Task: estimate the DFT (PBEsol) result for Si₃Sn₂Ge (#8).
Answer: energy of mixing from SiGe and SiSn in the Cm structure 3.875 meV/atom